DFT results

compound, symmetry, case, method, calculated VBM–CBM gap [eV]
trigonal MgCdSSe (11-20), #156, t_film = 4.2 Å, BLYP, 2.99